Calculated properties

Ga4Al12SiAs15 in I-43m, (110) surface by r2SCAN meta-GGA (remark: on the Ga2Al2SiAs3 side of (110), with the saddle 0.59 eV below the gas) → Ea(NH3(g) dissociative adsorption, r2SCAN) 0.00 eV
Ce2Ac2O7 in No. 227, (110) surface by r2SCAN+rVV10 (remark: may be polar) → surface energy γ 1.30 J m⁻²